Computed values

| Compound | Symmetry | System | Method | Remark | E_f,eff (low T, stoichiometric composition) [eV] |
|---|---|---|---|---|---|
| LaAl2 | Fd-3m | added La atom, having taken the site of one Al, which it pushed off | r2SCAN + dilute-defect thermodynamics | not checked against measurements | 4.53 |
| Mo3Al8 | C2/m | added Mo atom, having taken the site of one Al, which it pushed off, cell with β = 101° | RPBE + dilute-defect thermodynamics | not checked against measurements | 5.16 |